| formula | space group | system | method | calculated bandgap [eV] |
|---|---|---|---|---|
| orthorhombic CoMn | Pmma, No. 51 | (001) plane strained biaxially by -0.5% | HSEsol | 0.0 |
| trigonal Ta2LiNaS4 | P-3m1, No. 164 | - | HSE12 | 1.2 |